Simulation summary

Q: What does MACE-MPA-0 (machine-learned potential) give for AuAg2InSn4 (P-3m1) (remark: without LO-TO splitting)?
A: The highest zone-center phonon frequency is 140 cm⁻¹.

Q: What does HSE06 give for PbTiH4 (R-3m) (remark: without LO-TO splitting)?
A: The highest zone-center phonon frequency is 1517 cm⁻¹.

Task: estimate the PBEsol result for Ba2Ag2Te2Se (C2/m) (remark: without LO-TO splitting).
Answer: highest zone-center phonon frequency 171 cm⁻¹

Q: What does PET-MAD-S 1.6 (machine-learned potential) give for Nb2Rh3 (Immm) (remark: without LO-TO splitting)?
A: The highest zone-center phonon frequency is 210 cm⁻¹.

Q: What does r2SCAN give for Ti6CoPd (Pm-3) (remark: without LO-TO splitting)?
A: The highest zone-center phonon frequency is 294 cm⁻¹.

Task: estimate the WC result for SrMoF6 (Fm-3m) (remark: without LO-TO splitting).
Answer: highest zone-center phonon frequency 650 cm⁻¹

Q: What does MEAM (force field) give for MnFe5Ni (R3m) (remark: without LO-TO splitting)?
A: The highest zone-center phonon frequency is 258 cm⁻¹.

Q: What does MACE-MPA-0 (machine-learned potential) give for CsCuTlBi (R3m) (remark: without LO-TO splitting)?
A: The highest zone-center phonon frequency is 124 cm⁻¹.

Task: estimate the MACE-MPA-0 (machine-learned potential) result for Fe6Co5Ni (Immm) (remark: without LO-TO splitting).
Answer: highest zone-center phonon frequency 255 cm⁻¹

Q: What does PBEsol give for NaTaO3 (Cmcm) (remark: without LO-TO splitting)?
A: The highest zone-center phonon frequency is 941 cm⁻¹.

Task: estimate the PET-OMat-S (machine-learned potential) result for Cu2InSn (Pmmn) (starting from the Pmmn structure) (remark: without LO-TO splitting).
Answer: highest zone-center phonon frequency 227 cm⁻¹

Task: estimate the r2SCAN+D3(BJ) result for anti-CdCl2-type Cs2O (under biaxial strain of -1.5% in the (0001) plane) (remark: without LO-TO splitting).
Answer: highest zone-center phonon frequency 292 cm⁻¹

Task: estimate the PBEsol result for Sb2InSn (P4/mmm) (remark: without LO-TO splitting).
Answer: highest zone-center phonon frequency 129 cm⁻¹

Q: What does HSE06 give for Ir2Ni2GeSi (P4mm) (remark: without LO-TO splitting)?
A: The highest zone-center phonon frequency is 436 cm⁻¹.

Task: estimate the PET-OMAD-S (machine-learned potential) result for Ag4Cu3Al (I4/mmm) (remark: without LO-TO splitting).
Answer: highest zone-center phonon frequency 259 cm⁻¹

Q: What does PBEsol give for Fe5Pt4Mn (P4/mmm) (remark: without LO-TO splitting)?
A: The highest zone-center phonon frequency is 313 cm⁻¹.